With r²SCAN, we obtain for the (11$\bar{2}$0) surface of delta-Ni$_2$Al$_3$ (P$\bar{3}$m1) (film 4.0 angstroms in thickness) a work function of 4.64 eV. With r²SCAN, we obtain for the (0 1 0) surface of orthorhombic CrZr$_2$N$_3$ (Immm) (film 9.0 angstroms in thickness) a work function of 2.37 eV. Calculations on a (110) thin film of Ag$_5$Ba$_3$ (thickness ≈ 9 Å, La substituted for the outermost Ba) with mTASK yield a work function of 2.20 eV. Calculations on the (100) surface of Ta2Pd (Fmmm) (12.7 Å film) with MS0 yield a work function of 3.93 eV. With HISS, we obtain for the (1 0 1) surface of tetragonal PtIr$_5$ (P4/mmm) (film 10.6 angstroms in thickness) a work function of 5.14 eV. Calculations on the (0 1 0) surface of monoclinic ZnMg$_3$Ca (P2$_1$/m) (film 8.5 angstroms in thickness) with BEEF-vdW yield a work function of 3.51 eV. With r²SCAN, we obtain for the (11$\bar{2}$0) surface of hexagonal In$_2$Pt$_4$YCa (P$\bar{6}$m2) (film 4.5 angstroms in thickness) a work function of 3.85 eV. Calculations on the (110) surface of Zr2AuZn (P4/mmm) (6.6 Å film) with r²SCAN yield a work function of 3.85 eV. With r²SCAN, we obtain for the (1 0 0) surface of tetragonal AlMn$_2$Si (I4/mmm) (film 3.7 angstroms in thickness) a work function of 4.29 eV. Calculations on the (0 1 0) surface of orthorhombic CuSc$_3$ (Pnma) (film 4.3 angstroms in thickness) with PBEsol yield a work function of 3.07 eV. Calculations on the (1 0 0) surface of tetragonal Ta$_2$TiGe$_2$ (P4/mbm) (film 10.1 angstroms in thickness) with HSEsol yield a work function of 4.33 eV. Calculations on the (100) surface of YCoSn (Pnma) (14.4 Å film) with r²SCAN yield a work function of 4.32 eV.